DFT results

compound	space group	case	functional	remark	maximum stable charge state [e]	lower end of the stable charge-state range [e]
2H-MoSe2	P63/mmc	Ni on Mo's site	DD-RSH-CAM	this method missed its lab check	0.00	-2